Calculated properties

crystal	case	theory	shortest nonbonded Mo···F distance between adsorbate Mo and surface F [angstrom]	largest Mo-F bond length change, adsorbed minus free molecule [angstrom]
MoF6 on anatase TiO2(101) after fluorination to 5.2 terminal and 5.2 bridging F per nm²	non-dissociative adsorption, θ = 0.86 nm⁻²	r2SCAN+rVV10	3.62	0.005